{"compound": "Pd12GaTe20Cl3", "space_group": "P-3m1", "system": "(0001) surface", "method": "r2SCAN+rVV10", "γ_surf [J/m2]": 0.06}
{"compound": "LuHf2Os6", "space_group": "R-3m", "system": "(11-29) surface", "method": "DFT (r2SCAN)", "γ_surf [J/m2]": 2.73}
{"compound": "(103)-oriented AlRe5WV3 surface", "space_group": "#139", "method": "DFT (r2SCAN)", "γ_surf [J/m2]": 3.63}
{"compound": "MgTaF7", "space_group": "Imma", "system": "(001) surface", "method": "r2SCAN+rVV10", "γ_surf [J/m2]": 0.37}